Calculated properties

When CdMnS2 [Cm] (+1.2% uniaxial strain along [100]) is calculated with PBE, the cell volume per atom is 23.7 A^3/atom. When Ru3Co2Ga5 [R-3m] (+3% biaxial strain in the (0001) plane) is calculated with PBE, the cell volume per atom is 13.7 A^3/atom. When W3SnC [Pm-3m] is calculated with r2SCAN, the cell volume per atom is 14.8 A^3/atom. We ran PET-MAD-S 1.6+D3(BJ) (machine-learned potential) on CdI2-type magnesium dibromide (-1% biaxial strain in the (0001) plane) and found that its cell volume per atom is 26.1 A^3/atom. When Cr3KF10 [Fdd2, No. 43] is calculated with PBE+U, the cell volume per atom is 14.6 A^3/atom. When ordered TiSi0.5Ge0.5 [Pmmm, No. 47] is calculated with PBEsol, the cell volume per atom is 14.9 A^3/atom. We ran SevenNet-l3i5 (machine-learned potential) on Ni3Fe2Mn [P2/m, No. 10] and found that its cell volume per atom is 11.3 A^3/atom. We ran r2SCAN on Mg6SeSTe4 [P3] and found that its cell volume per atom is 30.3 A^3/atom.